DFT results

Compound  Case  Functional  Remark  Result
Si-C bond-breaking step in the aqueous etch of Si(OSiH<sub>3</sub>)<sub>3</sub>-CH<sub>3</sub> (cluster model of an organosilicate low-k dielectric) by water aided by ethylenediamine  associative pathway, 3 additional explicit waters, etchant concentration 1 mol/L  ωB97M-V/C-PCM//B3LYP-D4  this method missed its lab check  Gibbs energy of the reactant complex relative to the separated reactants (25 °C) 36.6 kJ/mol; Gibbs energy of the first transition state relative to the separated reactants (Si-O forms and H transfer, 25 °C) 76.6 kJ/mol; Gibbs energy of the intermediate relative to the separated reactants (adduct, 25 °C) 54.2 kJ/mol; Gibbs energy of the second transition state relative to the separated reactants (Si-C breaks and H transfer, 25 °C) 157.7 kJ/mol; Gibbs energy of the product complex relative to the separated reactants (25 °C) -72.9 kJ/mol
the aqueous cleavage of the Si-N bond of Si(OH)3-NH2 (a cluster model of silicon nitride) by F⁻ with NH4⁺  3 further explicit waters, etchant at 1 mol/L, its parts already together, associative path  LC-ωPBE-D3(BJ)/SMD//B3LYP-D4  this method missed its lab check  Gibbs energy of the reactant complex relative to the separated reactants (25 °C) 23.9 kJ/mol; Gibbs energy of the first transition state relative to the separated reactants (Si-F forms and H transfer, 25 °C) 44.9 kJ/mol; Gibbs energy of the intermediate relative to the separated reactants (adduct, 25 °C) -13.2 kJ/mol; Gibbs energy of the second transition state relative to the separated reactants (Si-N breaks, 25 °C) 7.9 kJ/mol; Gibbs energy of the product complex relative to the separated reactants (25 °C) -13.8 kJ/mol
Ge–Si bond oxidation in Ge(GeH<sub>3</sub>)(SiH<sub>3</sub>)(OH)-SiH<sub>3</sub> (SiGe model cluster) by aqueous HO<sub>2</sub>⁻  extra explicit H2O: 3, etchant: 1 mol/L, reaction type: multistep oxidation  PBE0-D3(BJ)/SMD//B3LYP-D4  this method missed its lab check  Gibbs energy of the reactant complex relative to the separated reactants (25 °C) 4.3 kJ/mol; Gibbs energy of the first transition state relative to the separated reactants (Si-O forms, 25 °C) 24.3 kJ/mol; Gibbs energy of the first intermediate relative to the separated reactants (with the bond whole, 25 °C) 7.1 kJ/mol; Gibbs energy of the second transition state relative to the separated reactants (Ge-Si breaks, 25 °C) 32.6 kJ/mol; Gibbs energy of the second intermediate relative to the separated reactants (with the bond broken and nothing in its place, 25 °C) 0.5 kJ/mol; Gibbs energy of the third transition state relative to the separated reactants (Ge-O forms and O-O breaks, 25 °C) 39.5 kJ/mol
aqueous cleavage of the Sn-O bond of Sn(OH)3-OIn(OH)2(H2O) (a cluster model of an oxide of In, Ga, Zn or Sn, such as IGZO or ITO) by H3PO4  3 additional explicit water molecules, 1 M etchant, pathway in which the metal first binds the incoming group  LC-ωPBE-D3(BJ)/SMD//B3LYP-D4  this method missed its lab check; includes the metal's uptake of water; the metal may hold too few waters; forms with a further bridge, which can be much lower, were left out  Gibbs energy of the reactant complex relative to the separated reactants (25 °C) -109.2 kJ/mol; Gibbs energy of the first transition state relative to the separated reactants (Sn-O forms, 25 °C) -73.4 kJ/mol; Gibbs energy of the first intermediate relative to the separated reactants (with the bond whole and a new group other than water on the metal, 25 °C) -122.2 kJ/mol; Gibbs energy of the second transition state relative to the separated reactants (Sn-O forms, 25 °C) -103.9 kJ/mol; Gibbs energy of the second intermediate relative to the separated reactants (with the bond whole and a new group other than water on the metal, 25 °C) -131.1 kJ/mol; Gibbs energy of the third transition state relative to the separated reactants (Sn-O breaks, 25 °C) -60.0 kJ/mol
the aqueous cleavage of the Si-Si bond of Si(SiH3)(OH)2-SiH3 (a cluster model of silicon) by acid hydrolysis with H3O⁺  3 further explicit waters, etchant at 1 mol/L, direct path with no adduct  PBE0-D3(BJ)/SMD//B3LYP-D4  this method missed its lab check; probably too high, as the hydronium must stay beside the bond  Gibbs energy of the reactant complex relative to the separated reactants (25 °C) 23.8 kJ/mol; Gibbs energy of the transition state relative to the separated reactants (Si-O forms, Si-Si breaks and 3 H transfers, 25 °C) 135.3 kJ/mol; Gibbs energy of the product complex relative to the separated reactants (25 °C) -52.1 kJ/mol
aqueous-phase Si–N bond cleavage by H2O in the silicon nitride model cluster Si(NH<sub>2</sub>)<sub>2</sub>F-NHSiH<sub>3</sub>  no further explicit waters, etchant at 1 mol/L, associative path  ωB97M-V/C-PCM//B3LYP-D4  this method missed its lab check  Gibbs energy of the reactant complex relative to the separated reactants (25 °C) 11.8 kJ/mol; Gibbs energy of the first transition state relative to the separated reactants (Si-O forms and H transfer, 25 °C) 84.7 kJ/mol; Gibbs energy of the first intermediate relative to the separated reactants (adduct, 25 °C) -29.8 kJ/mol; Gibbs energy of the second transition state relative to the separated reactants (H transfer, 25 °C) 93.0 kJ/mol; Gibbs energy of the second intermediate relative to the separated reactants (adduct, 25 °C) 50.4 kJ/mol; Gibbs energy of the third transition state relative to the separated reactants (Si-N breaks, 25 °C) 55.2 kJ/mol
hydrolysis of the Ge–H bond in the germanium cluster model GeH(GeH<sub>3</sub>)<sub>2</sub>–H in aqueous solution  no further explicit waters, etchant at 1 mol/L, direct path with no adduct  ωB97M-V/SMD//B3LYP-D4  this method missed its lab check  Gibbs energy of the reactant complex relative to the separated reactants (25 °C) 11.9 kJ/mol; Gibbs energy of the transition state relative to the separated reactants (Ge-O forms, Ge-H breaks and H transfer, 25 °C) 212.4 kJ/mol; Gibbs energy of the product complex relative to the separated reactants (25 °C) 18.7 kJ/mol
aqueous-phase scission of the Si-C linkage by F⁻ in the Si(OSiH<sub>3</sub>)<sub>2</sub>(OH)-CH<sub>3</sub> cluster representing a low-κ organosilicate dielectric  associative pathway, 3 additional explicit waters, etchant concentration 1 mol/L  ωB97M-V/SMD//B3LYP-D4  this method missed its lab check  Gibbs energy of the reactant complex relative to the separated reactants (25 °C) 27.9 kJ/mol; Gibbs energy of the first transition state relative to the separated reactants (Si-F forms, 25 °C) 56.7 kJ/mol; Gibbs energy of the intermediate relative to the separated reactants (adduct, 25 °C) 46.0 kJ/mol; Gibbs energy of the second transition state relative to the separated reactants (Si-C breaks and H transfer, 25 °C) 169.6 kJ/mol; Gibbs energy of the product complex relative to the separated reactants (25 °C) -56.2 kJ/mol
aqueous cleavage of the Si-N bond of SiH-NH at a corner of the cage Si4(NH)6, whose other corners bear H (a cluster model of silicon nitride) by water  neat H₂O, associative path, 3 added explicit H₂O  ωB97M-V/C-PCM//B3LYP-D4  this method missed its lab check  Gibbs energy of the reactant complex relative to the separated reactants (25 °C) 23.4 kJ/mol; Gibbs energy of the first transition state relative to the separated reactants (Si-O forms and H transfer, 25 °C) 85.0 kJ/mol; Gibbs energy of the intermediate relative to the separated reactants (adduct, 25 °C) 48.2 kJ/mol; Gibbs energy of the second transition state relative to the separated reactants (Si-N breaks, 25 °C) 48.1 kJ/mol; Gibbs energy of the product complex relative to the separated reactants (25 °C) -90.3 kJ/mol
Si–H bond-breaking reaction of SiH(GeH<sub>3</sub>)F–H, a cluster model for SiGe, with HF<sub>2</sub>⁻(aq)  associative pathway, 3 additional explicit waters, etchant concentration 1 mol/L  DLPNO-CCSD(T)/CBS//B3LYP-D4 plus ωB97M-V/SMD solvation  this method missed its lab check  Gibbs energy of the reactant complex relative to the separated reactants (25 °C) 33.1 kJ/mol; Gibbs energy of the intermediate relative to the separated reactants (adduct, 25 °C) 15.6 kJ/mol; Gibbs energy of the second transition state relative to the separated reactants (Si-H breaks and H transfer, 25 °C) 65.8 kJ/mol; Gibbs energy of the product complex relative to the separated reactants (25 °C) -97.0 kJ/mol
aqueous Si(NH<sub>2</sub>)<sub>3</sub>-N(CH<sub>3</sub>)<sub>2</sub> + H<sub>3</sub>PO<sub>4</sub> reaction (Si–N cleavage, SiCN cluster model)  associative pathway, 3 additional explicit waters, etchant concentration 1 mol/L  r2SCAN-D4/SMD//B3LYP-D4  this method missed its lab check  Gibbs energy of the reactant complex relative to the separated reactants (25 °C) -48.2 kJ/mol; Gibbs energy of the first transition state relative to the separated reactants (Si-O forms and H transfer, 25 °C) -12.4 kJ/mol; Gibbs energy of the intermediate relative to the separated reactants (adduct, 25 °C) -102.8 kJ/mol; Gibbs energy of the second transition state relative to the separated reactants (Si-N breaks, 25 °C) -54.7 kJ/mol; Gibbs energy of the product complex relative to the separated reactants (25 °C) -118.4 kJ/mol
aqueous Ge(OSiH<sub>3</sub>)<sub>3</sub>-SiH<sub>3</sub> + HO<sub>2</sub>⁻ reaction (oxidation at the Ge–Si bond, cluster model of SiGe under native oxide)  extra explicit H2O: 3, etchant: 1 mol/L, reaction type: multistep oxidation  ωB97M-V/C-PCM//B3LYP-D4  this method missed its lab check  Gibbs energy of the reactant complex relative to the separated reactants (25 °C) 18.6 kJ/mol; Gibbs energy of the first intermediate relative to the separated reactants (adduct, 25 °C) -20.5 kJ/mol; Gibbs energy of the second transition state relative to the separated reactants (Si-O forms and Ge-O breaks, 25 °C) 9.2 kJ/mol; Gibbs energy of the second intermediate relative to the separated reactants (with the bond whole, 25 °C) -8.7 kJ/mol; Gibbs energy of the third intermediate relative to the separated reactants (with the bond broken and nothing in its place, 25 °C) -87.8 kJ/mol; Gibbs energy of the fourth transition state relative to the separated reactants (Ge-O forms and O-O breaks, 25 °C) -33.7 kJ/mol
the aqueous cleavage of the Si-O bond of Si(OH)3-OH by HF with HCl  3 further explicit waters, etchant at 1 mol/L, its parts already together, associative path  PBE0-D3(BJ)/SMD//B3LYP-D4  this method missed its lab check  Gibbs energy of the reactant complex relative to the separated reactants (25 °C) 5.7 kJ/mol; Gibbs energy of the first transition state relative to the separated reactants (Si-F forms and H transfer, 25 °C) 59.4 kJ/mol; Gibbs energy of the first intermediate relative to the separated reactants (adduct, 25 °C) 32.8 kJ/mol; Gibbs energy of the second transition state relative to the separated reactants (2 H transfers, 25 °C) 39.3 kJ/mol; Gibbs energy of the second intermediate relative to the separated reactants (adduct, 25 °C) 20.9 kJ/mol; Gibbs energy of the third intermediate relative to the separated reactants (adduct, 25 °C) 17.6 kJ/mol
V-O bond breaking by acid hydrolysis (H<sub>3</sub>O⁺, aqueous) in the VO(OH)<sub>2</sub>-OVO(OH)<sub>2</sub> cluster model of V<sub>2</sub>O<sub>5</sub>  3 additional explicit water molecules, 1 M etchant, hydrolysis  ωB97M-V/SMD//B3LYP-D4  this method missed its lab check; probably too high, as the hydronium must stay beside the bond; includes the metal's uptake of water; the metal may hold too few waters; forms with a further bridge, which can be much lower, were left out  Gibbs energy of the reactant complex relative to the separated reactants (25 °C) 54.2 kJ/mol; Gibbs energy of the transition state relative to the separated reactants (V-O breaks, 25 °C) 71.6 kJ/mol; Gibbs energy of the product complex relative to the separated reactants (25 °C) 58.3 kJ/mol
OH⁻ attack on a Si(NH<sub>2</sub>)<sub>3</sub>-NHSi(CH<sub>3</sub>)<sub>3</sub> cluster representing SiCN with Si–N bond rupture in aqueous medium  associative pathway, 3 additional explicit waters, etchant concentration 1 mol/L  ωB97M-V/C-PCM//B3LYP-D4  this method missed its lab check  Gibbs energy of the reactant complex relative to the separated reactants (25 °C) 34.7 kJ/mol; Gibbs energy of the first transition state relative to the separated reactants (Si-O forms, 25 °C) 74.9 kJ/mol; Gibbs energy of the first intermediate relative to the separated reactants (adduct, 25 °C) 55.9 kJ/mol; Gibbs energy of the second transition state relative to the separated reactants (H transfer, 25 °C) 81.7 kJ/mol; Gibbs energy of the second intermediate relative to the separated reactants (adduct, 25 °C) 61.5 kJ/mol; Gibbs energy of the product complex relative to the separated reactants (25 °C) -8.2 kJ/mol
cleavage of the Si–N bond of the silicon nitride cluster model Si(NH<sub>2</sub>)(OH)<sub>2</sub>-N(SiH<sub>3</sub>)<sub>2</sub> by H<sub>3</sub>PO<sub>4</sub> in aqueous solution  associative pathway, 3 additional explicit waters, etchant concentration 1 mol/L  ωB97M-V/SMD//B3LYP-D4  this method missed its lab check  Gibbs energy of the reactant complex relative to the separated reactants (25 °C) -5.4 kJ/mol; Gibbs energy of the first transition state relative to the separated reactants (Si-O forms, 25 °C) 2.4 kJ/mol; Gibbs energy of the first intermediate relative to the separated reactants (adduct, 25 °C) -21.5 kJ/mol; Gibbs energy of the second transition state relative to the separated reactants (H transfer, 25 °C) 26.4 kJ/mol; Gibbs energy of the second intermediate relative to the separated reactants (adduct, 25 °C) -4.3 kJ/mol; Gibbs energy of the third transition state relative to the separated reactants (Si-N breaks, 25 °C) 4.8 kJ/mol
OH⁻ attack on an In(OH)F(H<sub>2</sub>O)-OIn(OH)<sub>2</sub>(H<sub>2</sub>O) cluster representing In<sub>2</sub>O<sub>3</sub> with In–O bond rupture in aqueous medium  3 additional explicit water molecules, 1 M etchant, hydrolysis  ωB97M-V/C-PCM//B3LYP-D4  this method missed its lab check; includes the metal's uptake of water; the metal may hold too few waters; forms with a further bridge, which can be much lower, were left out  Gibbs energy of the reactant complex relative to the separated reactants (25 °C) -127.0 kJ/mol; Gibbs energy of the transition state relative to the separated reactants (In-O breaks, 25 °C) -89.4 kJ/mol; Gibbs energy of the product complex relative to the separated reactants (25 °C) -92.0 kJ/mol
neutral hydrolysis of the Si–C bond of the SiC or SiCO model cluster Si(OH)<sub>3</sub>-CH<sub>2</sub>SiH<sub>3</sub> in water  neat H₂O, direct path not via an adduct, 2 added explicit H₂O  ωB97M-V/C-PCM//B3LYP-D4  this method missed its lab check  Gibbs energy of the reactant complex relative to the separated reactants (25 °C) 9.9 kJ/mol; Gibbs energy of the transition state relative to the separated reactants (Si-O forms, Si-C breaks and H transfer, 25 °C) 197.4 kJ/mol; Gibbs energy of the product complex relative to the separated reactants (25 °C) -70.5 kJ/mol
breaking of the Si-N bond by H<sub>2</sub>F<sub>3</sub>⁻(aq) in SiN_x modeled as the cluster SiF<sub>3</sub>-N(SiH<sub>3</sub>)<sub>2</sub>  associative pathway, 3 additional explicit waters, etchant concentration 1 mol/L  ωB97M-V/SMD//B3LYP-D4  this method missed its lab check  Gibbs energy of the reactant complex relative to the separated reactants (25 °C) 25.5 kJ/mol; Gibbs energy of the first transition state relative to the separated reactants (Si-F forms, 25 °C) 26.2 kJ/mol; Gibbs energy of the first intermediate relative to the separated reactants (adduct, 25 °C) -18.9 kJ/mol; Gibbs energy of the second transition state relative to the separated reactants (Si-F forms and H transfer, 25 °C) 4.5 kJ/mol; Gibbs energy of the second intermediate relative to the separated reactants (adduct, 25 °C) -12.1 kJ/mol; Gibbs energy of the third transition state relative to the separated reactants (3 H transfers, 25 °C) 3.8 kJ/mol
breaking of the Si-N bond by OH⁻(aq) in SiN_x modeled as the cluster Si(NH<sub>2</sub>)<sub>3</sub>-NHSiH<sub>3</sub>  associative pathway, 3 additional explicit waters, etchant concentration 1 mol/L  ωB97M-V/SMD//B3LYP-D4  this method missed its lab check  Gibbs energy of the reactant complex relative to the separated reactants (25 °C) 27.9 kJ/mol; Gibbs energy of the first transition state relative to the separated reactants (Si-O forms, 25 °C) 63.3 kJ/mol; Gibbs energy of the first intermediate relative to the separated reactants (adduct, 25 °C) 42.1 kJ/mol; Gibbs energy of the second transition state relative to the separated reactants (H transfer, 25 °C) 66.9 kJ/mol; Gibbs energy of the second intermediate relative to the separated reactants (adduct, 25 °C) 63.4 kJ/mol; Gibbs energy of the product complex relative to the separated reactants (25 °C) -10.8 kJ/mol
the aqueous cleavage of the In-O bond of In(OH)2(H2O)-OIn(OH)2(H2O) (a cluster model of In2O3) by HCl  3 further explicit waters, etchant at 1 mol/L, its parts already together, a path on which the metal first binds the new group  ωB97M-V/SMD//B3LYP-D4  this method missed its lab check; includes the metal's uptake of water; the metal may hold too few waters; forms with a further bridge, which can be much lower, were left out  Gibbs energy of the reactant complex relative to the separated reactants (25 °C) -83.5 kJ/mol; Gibbs energy of the first transition state relative to the separated reactants (In-Cl forms, 25 °C) -69.4 kJ/mol; Gibbs energy of the intermediate relative to the separated reactants (with the bond whole and a new group other than water on the metal, 25 °C) -109.6 kJ/mol; Gibbs energy of the second transition state relative to the separated reactants (In-O breaks and H transfer, 25 °C) -73.0 kJ/mol; Gibbs energy of the product complex relative to the separated reactants (25 °C) -80.1 kJ/mol
aqueous cleavage of the Ti-N bond of Ti(NH2)3-NHTi(NH2)3 (a cluster model of a nitrogen-rich nitride of Ti) by HO2⁻ (keeping its O-O bond)  with 3 extra water molecules treated explicitly, 1 mol L⁻¹ etchant, direct pathway involving no adduct  PBE0-D3(BJ)/SMD//B3LYP-D4  this method missed its lab check; includes the metal's uptake of water; the metal may hold too few waters; forms with a further bridge, which can be much lower, were left out  Gibbs energy of the reactant complex relative to the separated reactants (25 °C) -263.9 kJ/mol; Gibbs energy of the transition state relative to the separated reactants (Ti-O forms and Ti-N breaks, 25 °C) -233.0 kJ/mol; Gibbs energy of the product complex relative to the separated reactants (25 °C) -308.5 kJ/mol
the aqueous cleavage of the Si-O bond of Si(OSiH3)2(OH)-OSiH3 (a cluster model of SiO2) by two HF  3 further explicit waters, etchant at 1 mol/L, its parts already together, associative path  r2SCAN-D4/SMD//B3LYP-D4  this method missed its lab check  Gibbs energy of the reactant complex relative to the separated reactants (25 °C) 23.4 kJ/mol; Gibbs energy of the first transition state relative to the separated reactants (Si-F forms, 25 °C) 58.0 kJ/mol; Gibbs energy of the first intermediate relative to the separated reactants (adduct, 25 °C) 43.2 kJ/mol; Gibbs energy of the second intermediate relative to the separated reactants (adduct, 25 °C) 45.2 kJ/mol; Gibbs energy of the product complex relative to the separated reactants (25 °C) 18.6 kJ/mol
the aqueous oxidation of the Si-Si bond of SiH2(SiH3)-SiH3 (a cluster model of silicon) by HOCl  3 further explicit waters, etchant at 1 mol/L, one-step oxidation  DLPNO-CCSD(T)/CBS//B3LYP-D4 plus ωB97M-V/SMD solvation  this method missed its lab check  Gibbs energy of the reactant complex relative to the separated reactants (25 °C) 32.1 kJ/mol; Gibbs energy of the transition state relative to the separated reactants (2 Si-O bonds form, Si-Si breaks, O-Cl breaks and 2 H transfers, 25 °C) 118.2 kJ/mol; Gibbs energy of the product complex relative to the separated reactants (25 °C) -390.2 kJ/mol
breaking of the silicon–oxygen bond of Si(OSiH<sub>3</sub>)(OH)<sub>2</sub>-OSiH<sub>3</sub>, a cluster mimicking SiO<sub>2</sub>, by the F⁻ anion with the NH<sub>4</sub>⁺ cation in water  microsolvated by 3 additional H2O, c(preassociated etchant) = 1 mol/L, associative path  ωB97M-V/SMD//B3LYP-D4  this method missed its lab check  Gibbs energy of the reactant complex relative to the separated reactants (25 °C) 14.4 kJ/mol; Gibbs energy of the first transition state relative to the separated reactants (Si-F forms, 25 °C) 35.3 kJ/mol; Gibbs energy of the intermediate relative to the separated reactants (adduct, 25 °C) 24.2 kJ/mol; Gibbs energy of the second transition state relative to the separated reactants (Si-O breaks, 25 °C) 64.5 kJ/mol; Gibbs energy of the product complex relative to the separated reactants (25 °C) 34.5 kJ/mol
breaking of the Si-N bond by HF<sub>2</sub>⁻(aq) in SiN_x modeled as the cluster SiF<sub>3</sub>-N(SiH<sub>3</sub>)<sub>2</sub>  associative pathway, 3 additional explicit waters, etchant concentration 1 mol/L  LC-ωPBE-D3(BJ)/SMD//B3LYP-D4  this method missed its lab check  Gibbs energy of the reactant complex relative to the separated reactants (25 °C) 33.4 kJ/mol; Gibbs energy of the first intermediate relative to the separated reactants (adduct, 25 °C) -18.4 kJ/mol; Gibbs energy of the second transition state relative to the separated reactants (Si-F forms and H transfer, 25 °C) 14.4 kJ/mol; Gibbs energy of the second intermediate relative to the separated reactants (adduct, 25 °C) -1.5 kJ/mol; Gibbs energy of the third transition state relative to the separated reactants (2 H transfers, 25 °C) 2.0 kJ/mol; Gibbs energy of the third intermediate relative to the separated reactants (adduct, 25 °C) -60.5 kJ/mol
the aqueous cleavage of the Ge-Ge bond of GeH(GeH3)2-GeH3 (a cluster model of germanium) by F⁻  3 further explicit waters, etchant at 1 mol/L, direct path with no adduct  ωB97M-V/SMD//B3LYP-D4  this method missed its lab check  Gibbs energy of the reactant complex relative to the separated reactants (25 °C) 34.9 kJ/mol; Gibbs energy of the first transition state relative to the separated reactants (Ge-F forms and Ge-Ge breaks, 25 °C) 140.7 kJ/mol; Gibbs energy of the intermediate relative to the separated reactants (with the bond broken and a new group on the center, 25 °C) 136.6 kJ/mol; Gibbs energy of the second transition state relative to the separated reactants (Ge-O forms and H transfer, 25 °C) 159.7 kJ/mol; Gibbs energy of the product complex relative to the separated reactants (25 °C) 72.1 kJ/mol
aq. H<sub>2</sub>O<sub>2</sub> oxidation of SiHF<sub>2</sub>-GeH<sub>3</sub> (Si-Ge bond, SiGe cluster model)  extra explicit H2O: 3, etchant: 1 mol/L, reaction type: multistep oxidation  PBE0-D3(BJ)/SMD//B3LYP-D4  this method missed its lab check  Gibbs energy of the reactant complex relative to the separated reactants (25 °C) 29.1 kJ/mol; Gibbs energy of the first transition state relative to the separated reactants (Si-O forms and H transfer, 25 °C) 30.4 kJ/mol; Gibbs energy of the intermediate relative to the separated reactants (adduct, 25 °C) 29.0 kJ/mol; Gibbs energy of the second transition state relative to the separated reactants (Ge-O forms, Si-Ge breaks, O-O breaks and H transfer, 25 °C) 47.5 kJ/mol; Gibbs energy of the product complex relative to the separated reactants (25 °C) -433.7 kJ/mol
water attack on cluster-modeled SiO<sub>2</sub> (Si(OSiH<sub>3</sub>)<sub>3</sub>-OH) with Si-O bond rupture in aqueous solution  neat H₂O, associative path, 3 added explicit H₂O  ωB97M-V/SMD//B3LYP-D4  this method missed its lab check  Gibbs energy of the reactant complex relative to the separated reactants (25 °C) 15.9 kJ/mol; Gibbs energy of the first intermediate relative to the separated reactants (adduct, 25 °C) 54.5 kJ/mol; Gibbs energy of the second intermediate relative to the separated reactants (adduct, 25 °C) 81.7 kJ/mol; Gibbs energy of the third intermediate relative to the separated reactants (adduct, 25 °C) 52.4 kJ/mol; Gibbs energy of the product complex relative to the separated reactants (25 °C) 17.8 kJ/mol
F⁻ attack on a WO<sub>2</sub>(OH)-OWO<sub>2</sub>OH cluster representing WO<sub>3</sub> with W–O bond rupture in aqueous medium  3 additional explicit water molecules, 1 M etchant, pathway in which the metal first binds the incoming group  ωB97M-V/SMD//B3LYP-D4  this method missed its lab check; includes the metal's uptake of water; the metal may hold too few waters; forms with a further bridge, which can be much lower, were left out  Gibbs energy of the reactant complex relative to the separated reactants (25 °C) -22.7 kJ/mol; Gibbs energy of the first transition state relative to the separated reactants (W-F forms and H transfer, 25 °C) -7.4 kJ/mol; Gibbs energy of the first intermediate relative to the separated reactants (with the bond whole and a new group other than water on the metal, 25 °C) -62.3 kJ/mol; Gibbs energy of the second transition state relative to the separated reactants (H transfer, 25 °C) -36.9 kJ/mol; Gibbs energy of the second intermediate relative to the separated reactants (with the bond whole and a new group other than water on the metal, 25 °C) -43.1 kJ/mol; Gibbs energy of the third transition state relative to the separated reactants (W-O breaks, 25 °C) -23.4 kJ/mol
the aqueous cleavage of the Ge-O bond of Ge(OH)3-OSiH3 (a cluster model of SiGe's oxide) by acid hydrolysis with H3O⁺  3 further explicit waters, etchant at 1 mol/L, associative path  PBE0-D3(BJ)/SMD//B3LYP-D4  this method missed its lab check; probably too high, as the hydronium must stay beside the bond  Gibbs energy of the reactant complex relative to the separated reactants (25 °C) 22.3 kJ/mol; Gibbs energy of the first transition state relative to the separated reactants (Ge-O forms, 25 °C) 49.3 kJ/mol; Gibbs energy of the first intermediate relative to the separated reactants (adduct, 25 °C) 46.5 kJ/mol; Gibbs energy of the second intermediate relative to the separated reactants (adduct, 25 °C) 60.0 kJ/mol; Gibbs energy of the third transition state relative to the separated reactants (Ge-O breaks and H transfer, 25 °C) 60.0 kJ/mol; Gibbs energy of the product complex relative to the separated reactants (25 °C) 39.4 kJ/mol
aqueous-phase Si–C scission by HF<sub>2</sub>⁻ in the Si(OH)<sub>3</sub>-CH<sub>2</sub>SiH<sub>3</sub> cluster model of SiC or SiCO  1 further explicit water, etchant at 1 mol/L, associative path  r2SCAN-D4/SMD//B3LYP-D4  this method missed its lab check; with so few waters the separated reactants lie too high, so the etchant seems too reactive  Gibbs energy of the reactant complex relative to the separated reactants (25 °C) -0.6 kJ/mol; Gibbs energy of the first transition state relative to the separated reactants (Si-F forms, 25 °C) 51.5 kJ/mol; Gibbs energy of the intermediate relative to the separated reactants (adduct, 25 °C) 42.6 kJ/mol; Gibbs energy of the second transition state relative to the separated reactants (Si-C breaks and H transfer, 25 °C) 122.3 kJ/mol; Gibbs energy of the product complex relative to the separated reactants (25 °C) -82.5 kJ/mol